| crystal | symmetry | system | method | remark | result |
|---|---|---|---|---|---|
| wurtzite gallium nitride | No. 186 | O_N-Cd_Ga associate, charge 0, atom: N with 3 Ga at 1.89 to 1.90 Å and 1 Cd at 2.16 Å, 2.2 Å from the defect | HSE06 ΔSCF on r²SCAN geometries | such values missed their lab check | N 1s core-level shift (CLS) referenced to the ideal bulk crystal -0.59 eV |
| Al2SiO5 on GaN(0001) | - | N atom (bonded to 1 Ge at 1.90 Å and 3 Ga at 1.98 to 2.00 Å; bonded to the added Ge; 1.5 Å into the GaN from the interface at the Ga face (0001) of GaN) at a Ga dangling bond (backed by three N) with Ge in place of the Ga (charge +1; spin moment 1 μB; 0.9 Å into the GaN from the interface at the Ga face (0001) of GaN) in a stack | PBEsol ΔSCF on HSE06 geometries | atoms' shifts narrowly missed their lab check; one small model of the interface; the mean of any spin-split line | N 1s BE shift vs. the same atom without the defect 0.83 eV |